Crystal & Space group & System & Method & Remark & Result & expt. \\
\hline
Ta$_3$NbV$_2$AsP$_5$ & Cm & - & PBEsol & - & computed bandgap 0.00 eV & - \\
Cd$_2$InGa$_3$S$_8$ & C2 & - & PBE0 & doubtful: it includes the strain energy of another functional's geometry & enthalpy of mixing ΔH$_{mix}$ from the Ama2 end members CdIn$_2$S$_4$ and CdGa$_2$S$_4$ -14.83 meV atom⁻¹ & - \\
ThPd2Si2 & I4/mmm & (100) surface, 4.2 Å film & LDA & - & surface energy 1.86 J m-2 & - \\
CsRbCl2 & P-3m1 & (10-10) surface, 12.0 Å film & PBE & - & electron affinity (EA) 1.72 eV & - \\
YScSi$_2$O$_7$ & C2/m & - & LDA & - & computed maximum bandgap in the neighbourhood of the Fermi energy 4.481 eV; computed E$_{LUMO}$ − E$_{HOMO}$ 4.481 eV & - \\
MnAu4 & I4/m & (110) surface, 4.6 Å film & PBEsol & - & net magnetization 0.84 μB/atom & - \\
Ta$_2$O$_5$ & Cmmm & (010) face, 13.1 Å film & vdW-DF2 & - & electron affinity (EA) 4.75 eV & Ta2O5 (phase not stated): electron affinity 3.3 eV \\
VB & Fm$\bar{3}$m & (110) face, 7.6 Å film & PET-MAD-S 1.6 (machine-learned potential) & - & surface energy 3.98 J m-2 & - \\